Computed values

Compound & Case & Functional & Remark & XPS chemical shift of Ru 3d5/2 from the substrate component [eV] \\
\hline
clean (110) surface of RuAl & surface Ru atom (bonded to 6 Al and 4 Ru, and to 2 C of the adsorbate; 0.2 Å above the adsorbate-free surface's top heavy atom) beside intact adsorbed tricarbonyl(2,3-dimethylbutadiene)ruthenium, at a coverage of 1.00/nm² & PBEsol ΔSCF on r²SCAN+rVV10 geometries & its lab check passed, but had no case like this; at best metastable, as a reacted form is lower & 0.55 \\